Simulation summary

Calculations on monoclinic (P21/c) HfO2 with Sc on 3.12% of the cation sites and Ta on 3.12% of the cation sites (stress-free, one quasi-random Hf30ScTaO64 cell) with r2SCAN+rVV10 (remark: not checked against measurements) yield a mean optical permittivity of 4.61. With r2SCAN+rVV10, we obtain for polar orthorhombic (Pca21) HfO₂ with N on 3.12% of the anion sites and compensating vacancies on 1.56% of the O sites (Hf₃₂O₆₁N₂ supercell, cell shape and volume relaxed to zero stress) (remark: not checked against measurements) a mean optical permittivity of 4.80.